Calculated properties

formula & system & theory & remark & initial-state contribution to the O 1s binding energy shift from the average over O atoms in the defect-free film [eV] & O 1s binding energy shift in the initial-state approximation, relative to the same atom without the defect [eV] \\
\hline
amorphous InGaZnO4 & O atom (bonded to 1 In and 2 Ga; 1.80 Å from the defect) at interstitial H (charge +1; as a hydroxyl; nearest metals In at 2.3 Å, Ga at 2.4 Å, In at 2.5 Å, Ga at 2.6 Å and Ga at 2.9 Å) & r²SCAN & not checked against measurements; a learned potential made the glass; without the cell's charged background, about 0.2 eV higher per unit of positive charge; with the core hole its sign may differ & 0.16 & 0.36 \\